Computed values

Crystal & Symmetry & System & Theory & Softest optical mode frequency at q = 0 (negative if unstable) [cm-1] \\
\hline
tetragonal GeSi2 & I-4m2 & uniaxially strained by +2% along [001] & DFT (PBE) & 99.28 \\